DFT results

CsSe₃ (#2), lattice parameters set to CsS₃ values | PBEsol | average electron effective mass 0.69 m₀
Au₂Al₂C₃ (#160), pressurized to 1.5 GPa | r2SCAN | volume per atom 13.2 Å³/atom